We ran rev-vdW-DF2 on the band of the symmetric Si-C stretch of CH3 bonded to Si (mixed with the symmetric Si-O stretch of O bonded to two Si; one mode per cell) at the reacting site before the step O-SiMe3* + AlCl3 → O-AlCl2* + SiMe3Cl (earlier: SiMe3(NMe2) binds at O-H and loses NMe2 as HNMe2) on Q³ α-cristobalite SiO2(101) surface (4.9 SiOH nm⁻²) (cell area 1.6 nm²) and found that its avg. bond length (stretching bonds) is 1.871 Å.